Computed values

[PBEsol on r2SCAN+rVV10 geometries] Fe in place of Ti paired with a vacancy of O at the head-to-tail 90° domain wall on (101) in tetragonal PbTiO3, charge +1, defect at (0.5, 0.5, 0.5) and (0, 0.5, 0.5) of the non-polar parent's cell, one defect per 89 Å² of wall (remark: not checked against measurements; the periodic cell distorts the wall's potential step; uncorrected for its images' field, which can attract the wall): binding energy to the wall (positive if they attract) = 0.101 eV, size of its energy difference between the two domains = 0.118 eV